Calculated properties

Task: estimate the rev-vdW-DF2 result for BHF₂(a) → BHF(a) + F(a) on the Pt(111) facet (remark: this method missed its lab check; only an estimate, as no saddle converged; further bonds break past the saddle; the top lies below the separated reactants or products).
Answer: forward activation barrier from the adsorbed reactant 0.63 eV and transition-state level on the energy profile, with the gas-phase reactant as zero 0.53 eV

Q: What does optB88-vdW//rev-vdW-DF2 give for the reaction NiCp(NO)* → Ni(cyclo[CCHCHCHCH])(NO)* + H* on Si-terminated NiSi2(111) precovered with 5.2 CH3 per nm² (1.15 nm² cell) (remark: the same calculation in rev-vdW-DF2 missed its lab check on clean surfaces' barriers; it binds differently on the clean surface)?
A: The transition-state destabilization relative to the clean surface, both energies referenced to the gas (positive = less stable) is 0.77 eV.

Task: estimate the HSE06 ΔSCF on r2SCAN+rVV10 geometries result for a surface C atom (bonded to 3 H, and to C of the adsorbate; 1.7 Å above the adsorbate-free surface's top heavy atom) beside reacted GaMe3 (split into C2H6Ga (on O) and C2H6 (with CH3 from the slab, with no bond to the surface)) on (101)-oriented α-cristobalite SiO₂ with 4.9 × 10¹⁴ surface OCH₃ groups/cm² (coverage 0.61 per nm²) (remark: its lab check passed, but had no case like this; other products may be lower).
Answer: C 1s binding energy (referenced to the vacuum level of the adsorbate-free surface, calibrated to one measured line) 289.63 eV

Task: estimate the transition-state theory on r2SCAN+rVV10 result for the reaction Si-O + HF → Si-F + H-O of one molecule with one Si-O bond in amorphous Y₂Si₂O₇ network (at one 1.64 Å bond picked as typical, with the attacked Si bonded to 4 O, and the leaving O to 2 Si at an angle of 134° to the bond) (remark: not checked against measurements; a learned potential made the glass; other bonds change too; may be several orders of magnitude too high; the search is unsure in glasses with a metal; includes the molecule's move from another atom, where it may react more easily; rough, as the saddle's unstable mode wasn't resolved; leaves out any barrier to the bond's final parting; no tunnelling or back reaction).
Answer: log₁₀ k (k in s⁻¹, from the reactant complex, 25 °C) 10.3

Task: estimate the optB86b-vdW result for a bilayer of GaSe-type GaInS2 (S-Ga-In-S from the bottom) on HfSe2 in AbC AccA stacking (sites lettered from the bottom, anions in capitals, strained to a common lattice) (remark: not checked against measurements).
Answer: calculated energy gap 0.47 eV

Task: estimate the PBEsol on HSE06 geometries result for an O vacancy (charge +2; 2.8 Å into the amorphous Al2O3 from the interface; nearest its centre are Al at 2.1 Å, O at 2.1 Å and O at 2.3 Å) in a stack of Al₂O₃-covered Si(001) (remark: atoms' shifts narrowly missed their lab check; one small model of the interface; includes a wider rearrangement of the stack).
Answer: defect-induced initial-state O 1s core-level shift for one atom 3.2 Å from the defect center 1.43 eV, defect-induced initial-state O 1s core-level shift for one atom 3.3 Å from the defect center 0.57 eV, initial-state ΔBE(O 1s) due to the defect (single atom, lower ΔBE of 2 site types 3.4 Å from defect center) 0.47 eV, defect-induced O 1s BE shift without final-state effects (one atom 3.4 Å from the defect center, higher signed value of the 2 site types there) 0.67 eV and defect-induced initial-state O 1s core-level shift for one atom 3.5 Å from the defect center 0.89 eV

Task: estimate the r²SCAN result for interstitial Nb in amorphous Ru₃₇Ta₃₇N₂₆ (relaxed from the largest voids, mean over sites) (remark: a learned potential made the glass).
Answer: Bader partial charge of niobium at rest, not at the saddle point 1.58 e, Bader atomic volume of Nb in the relaxed resting position 12.2 Å³, m_Nb at the local minimum 0 μ_B and nearest-neighbor distance of Nb in the relaxed structure 2.07 angstrom

Task: estimate the HSE06 on r2SCAN geometries result for an O atom (bonded to 1 In and 3 Zn; 2.88 Å from the defect) at an O vacancy (charge +2; the missing O was bonded to 1 Ga and 3 Zn; nearest metals Ga at 2.0 Å, Zn at 2.1 Å, Zn at 2.7 Å, Zn at 2.8 Å and Ga at 3.4 Å) in amorphous multicomponent oxide with In, Ga and Zn cations in a mole ratio of 1:3:6 (remark: such values missed their lab check; a learned potential made the glass).
Answer: ¹⁷O QCC (C_Q) -1.19 MHz

Q: What does optB86b-vdW give for 3L MoS₂ (AbA BaB AbA) (sites lettered from the bottom, anions in capitals) (remark: not checked against measurements; this method probably binds layers somewhat too strongly)?
A: The interlayer binding energy per interface is 25.30 meV/Å^2.

Task: estimate the binary-encounter-Bethe (BEB) theory on G0W0 levels//ωB97X-D3(BJ) result for gaseous HfF (name: hafnium monofluoride) (remark: not checked against measurements).
Answer: total electron impact ionisation cross-section at 8 eV 0.428 Å², total electron impact ionisation cross-section at 10 eV 1.62 Å², total electron impact ionisation cross-section at 12 eV 2.61 Å², total electron impact ionisation cross-section at 15 eV 3.69 Å², total electron impact ionisation cross-section at 20 eV 5.14 Å² and total electron impact ionisation cross-section at 30 eV 6.57 Å²

Q: What does r2SCAN ΔSCF on r2SCAN+rVV10 geometries give for a C atom (in C11H10Co2O5; bonded to H, C and 2 Co) of the adsorbed product of the step CCTBA → CO* + C11H10Co2O5* (CCTBA dissociates at its Co-C bond) on Al(111) (clean surface) (coverage 0.91 per nm²) (remark: its lab check passed, but had no case like this; the product may have lower forms; a charge-transfer final state, so the main line may lie higher)?
A: The C 1s core-level binding energy relative to E_F (calibrated against one experimental peak) is 284.23 eV.

Q: What does HSE06 on r2SCAN geometries give for a Ga atom (neighbours O at 1.81, 1.86 and 1.87 Å; H at 1.63 Å; nearest metal Ga at 2.95 Å; 1.63 Å from the defect) at an O vacancy holding one H (charge +1; as H on metal; the missing O was bonded to 3 Ga and 1 Zn; nearest metals Ga at 1.8 Å, Ga at 2.0 Å, Ga at 2.4 Å, Zn at 2.6 Å and Ga at 3.6 Å) in amorphous multicomponent oxide with In, Ga and Zn cations in a mole ratio of 1:4:1 (remark: such values missed their lab check; a learned potential made the glass)?
A: The nuclear quadrupole coupling constant C_Q of ⁷¹Ga is -19.1 MHz and the quadrupole asymmetry parameter η is 0.62.